DFT results

formula; system; theory; remark; result
amorphous SiO2 with a methylated surface, used as a model of SiOCH, having 2.8 Si-CH3 and 1.4 OH per square nanometer; "reaction O-H* + Si(NCO)4 → O-Si(NCO)3* + HNCO at a full inhibitor layer of (dimethylamino)trimethylsilane (bound by SiMe3(NMe2) + H* → SiC3H9* + C2H7N; 0.7 per nm²), 1.45 nm² supercell"; r2SCAN+rVV10; "one patch of a glass that a learned potential made; the slab may have a lower form"; "Bader charge of the reacting O atom at the transition state -1.58 e; Bader charge of the reacting H atom at the transition state 0.64 e; Bader charge of the reacting Si atom at the transition state 3.30 e; Bader charge of the reacting N atom at the transition state -1.60 e"
amorphous HfO2 surface bearing 6.7 OH groups per nm²; "reaction O-H* + HfCp(NMe2)3 → O-Hf(C5H5)(NMe2)2* + HNMe2 (HfCp(NMe2)3 = (cyclopentadienyl)tris(dimethylamido)hafnium) at a full inhibitor layer of trimethoxy(phenyl)silane (bound by SiPh(OMe)3 + H* → SiC8H11O2* + CH4O; 2.5 per nm²), less one molecule per cell,, 1.19 nm² supercell"; r2SCAN+rVV10; "a surface atom is drawn up, over an unknown barrier; an unconfirmed saddle; one patch of a glass that a learned potential made; the reference layer relaxed to a lower form"; "Bader charge of the reacting O atom at the transition state -1.32 e; Bader charge of the reacting H atom at the transition state 0.56 e; Bader charge of the reacting Hf atom at the transition state 2.44 e; Bader charge of the reacting N atom at the transition state -1.25 e"
clean TiN (100) facet; "reaction [C7H6O]* + Ru(tmm)(CO)3 → [C7H6O]Ru(tmm)(CO)2* + CO (Ru(tmm)(CO)3 = tricarbonyl(trimethylenemethane)ruthenium) at a full inhibitor layer of benzaldehyde (bound by benzaldehyde → benzaldehyde*; 2.2 per nm²), 1.78 nm² supercell"; r2SCAN+rVV10; "an unconfirmed saddle; other bonds change too"; "Bader charge of the reacting O atom at the transition state -1.17 e; Bader charge of the reacting Ru atom at the transition state 0.93 e; Bader charge of the reacting C atom at the transition state 1.12 e"
bare Cu(111) surface; "reaction C5H7N2* + H2O → IMe + OH* at a full inhibitor layer of 1,3-dimethylimidazol-2-ylidene (bound by IMe → C5H7N2* + ½ H2; 3.4 per nm²), 1.48 nm² supercell"; r2SCAN+rVV10; -; "Bader charge of the reacting O atom at the transition state -1.18 e; Bader charge of the reacting H atom at the transition state 0.49 e"
native oxide of molybdenum, modeled as amorphous MoO3 with 4.1 OH per nm²; "reaction Ru(tmm)(CO)3 → Ru(tmm)(CO)2* + CO (Ru(tmm)(CO)3 = tricarbonyl(trimethylenemethane)ruthenium) at a full inhibitor layer of pyridine (bound by pyridine → C5H4N* + H*; 2.0 per nm²), 1.46 nm² supercell"; r2SCAN+rVV10; "its electronic state is in doubt; one patch of a glass that a learned potential made"; "Bader charge of the reacting O atom at the transition state -1.23 e; Bader charge of the reacting Ru atom at the transition state 0.86 e; Bader charge of the reacting C atom at the transition state 1.11 e"
amorphous Al2O3 surface bearing 7.2 OH groups per nm²; "reaction O-[C3H9Si]* + InMe3 → O-InMe2* + [C3H9Si]Me (InMe3 = trimethylindium) at a full inhibitor layer of (dimethylamino)trimethylsilane (bound by SiMe3(NMe2) + H* → SiC3H9* + C2H7N; 2.7 per nm²), 1.11 nm² supercell"; r2SCAN+rVV10; "one patch of a glass that a learned potential made; the slab has a lower form"; "Bader charge of the reacting O atom at the transition state -1.62 e; Bader charge of the reacting Si atom at the transition state 2.95 e; Bader charge of the reacting In atom at the transition state 1.42 e; Bader charge of the reacting C atom at the transition state -0.55 e"
Cu2O(100) model of the Cu native oxide, with 5.6 bridging OH sites per nm²; "reaction O-H* + hexyne → O-(hexyne·H)* (with one of the surface's O pulled off it and onto the C; hexyne = 3-hexyne), 1.43 nm² supercell"; r2SCAN+rVV10; -; "Bader charge of the reacting O atom at the transition state -1.10 e; Bader charge of the reacting C atom at the transition state -0.25 e"
native oxide of Co metal (wurtzite CoO(0001) model, 5.7 bridging OH groups per nm²); reaction O-H* + Mo(NtBu)2(NMe2)2 → O-Mo(NtBu)2(NMe2)* + HNMe2 (Mo(NtBu)2(NMe2)2 = bis(tert-butylimido)bis(dimethylamido)molybdenum), 1.40 nm² supercell; r2SCAN+rVV10; -; "Bader charge of the reacting O atom at the transition state -1.27 e; Bader charge of the reacting H atom at the transition state 0.57 e; Bader charge of the reacting Mo atom at the transition state 2.31 e; Bader charge of the reacting N atom at the transition state -1.17 e"
bare Ru(10-10) surface; reaction RuO4 → RuO3* + O*, 0.92 nm² supercell; r2SCAN+rVV10; "other bonds change too; r2SCAN+rVV10's magnetism here may be an artefact"; Bader charge of the reacting O atom at the transition state -0.85 e
bare Co(0001); "reaction C6H9* + H2O → hexyne + OH* at a full inhibitor layer of 3-hexyne (bound by hexyne → C6H9* + ½ H2; 3.4 per nm²), 1.47 nm² cell"; r2SCAN+rVV10; -; "Bader charge of the reacting O atom at the transition state -1.15 e; Bader charge of the reacting H atom at the transition state 0.44 e"
Mo(110), with half a layer of O in threefold hollows (2×1); "reaction MoO2Cl2 → MoO2Cl* + Cl* at a full inhibitor layer of aniline (bound by aniline → C6H6N* + ½ H2; 3.9 per nm²), less one molecule per cell,, 1.82 nm² cell"; r2SCAN+rVV10; the inhibitors move aside, over an unknown barrier; "Bader charge of the reacting O atom at the transition state -1.17 e; Bader charge of the reacting Cl atom at the transition state -0.58 e"